Calculated properties

Calculations on a vacancy of Si in alpha-quartz SiO2 (P3221) (charge -3, spin 1/2, about C1 symmetry, nucleus: O with 1 Si at 1.57 Å, 2.35 Å from the atom with the most spin) with HSE06 (remark: HSE06, which gave the structure, may spread the hole too far) yield a net p-electron spin within the atom's projector augmented-wave sphere of 0.230 electrons.
With HSE06, we obtain for the Ga(Hf) defect in HfZrO₄ (HZO) (No. 7) (polar orthorhombic phase, Hf and Zr in alternate (001) planes, charge +1, spin 1, about C1 symmetry, nucleus: O with 1 Hf at 2.02 Å, 1 Zr at 2.12 Å and 1 O at 2.26 Å, 2.86 Å from the atom with the most spin) (remark: a lower, rearranged state exists) a net p-electron spin within the atom's projector augmented-wave sphere of 0.501 electrons.